Calculated properties

- H-capped Ge(100)-(2×1) dimer surface, one H per dimer atom, after F substitution of 3.1 H per square nanometre, removal of one surface atom as GeF2(g), 1.28 nm² cell: HSE06//r2SCAN+rVV10 (remark: not checked against measurements; an upper bound) removal energy (at the easiest site found, with any ligands taken from the surface) 3.61 eV
- initially bare ZrN(100), after adsorbing 7.2 O per nm², removal of one surface atom as ZrO2(g), 0.84 nm² cell: rev-vdW-DF2//r2SCAN+rVV10 (remark: not checked against measurements; a rebuilt layer, which a real surface needn't reach; an upper bound; the slab may be too thin) removal energy (at the easiest site found, with any ligands taken from the surface) 8.66 eV
- bare GaAs(110) following oxygen adsorption, 2.2 × 10¹⁴ cm⁻² O added, removal of one surface atom as Ga(g), 1.35 nm² cell: r2SCAN+rVV10 (remark: not checked against measurements; a rebuilt layer, which a real surface needn't reach; an upper bound) removal energy (at the easiest site found, with any ligands taken from the surface) 6.54 eV
- (001)-oriented anatase-phase TiO2 with HF adsorbed on its previously bare surface at an areal density of 7.0 nm⁻², removal of one surface atom as H2O(g), 1.28 nm² cell: HSE06//r2SCAN+rVV10 (remark: not checked against measurements; a rebuilt layer, which a real surface needn't reach; an upper bound; the starting surface has a lower form) removal energy (at the easiest site found, with any ligands taken from the surface) 0.88 eV
- Br-adsorbed Ru(10-10) (θ = 8.7 Br/nm², initially adsorbate-free surface), removal of one surface atom as RuBr3(g), 0.92 nm² cell: r2SCAN+rVV10 (remark: not checked against measurements; an upper bound; r2SCAN+rVV10's magnetism here may be an artefact) removal energy (at the easiest site found, with any ligands taken from the surface) 7.68 eV
- α-quartz SiO2(10-10) with 7.6 vicinal silanols per nm², after adsorbing 1.5 HCl per nm², removal of one surface atom as H2O(g), 1.31 nm² cell: RPBE//r2SCAN+rVV10 (remark: not checked against measurements; an upper bound) removal energy (at the easiest site found, with any ligands taken from the surface) 0.68 eV
- initially bare tetragonal SrTiO3(001), SrO-ended, after replacing 2.5 O per nm² by 2 Cl each, removal of one surface atom as SrCl2(g), 1.21 nm² cell: HSE06//r2SCAN+rVV10 (remark: not checked against measurements; a rebuilt layer, which a real surface needn't reach; an upper bound) removal energy (at the easiest site found, with any ligands taken from the surface) 3.13 eV
- Si(111) covered by 1 ML F (one per top Si atom), removal of one surface atom as SiF(g), 1.15 nm² cell: r2SCAN+rVV10 (remark: not checked against measurements; an upper bound) removal energy (at the easiest site found, with any ligands taken from the surface) 6.09 eV
- 4H-SiC(11-20) + 14.9 HF/nm² (adsorbed on the bare surface), removal of one surface atom as SiF4(g), 1.07 nm² cell: rev-vdW-DF2//r2SCAN+rVV10 (remark: not checked against measurements; a rebuilt layer, which a real surface needn't reach; an upper bound) removal energy (at the easiest site found, with any ligands taken from the surface) 2.95 eV
- O-adsorbed Ir(100) (θ = 20.4 O/nm², initially adsorbate-free surface), removal of one surface atom as Ir(g), 1.18 nm² cell: r2SCAN+rVV10 (remark: not checked against measurements; a rebuilt layer, which a real surface needn't reach; an upper bound; r2SCAN+rVV10's magnetism here may be an artefact; this coverage is unstable against its neighbours, or a lower structure was missed) removal energy (at the easiest site found, with any ligands taken from the surface) 7.80 eV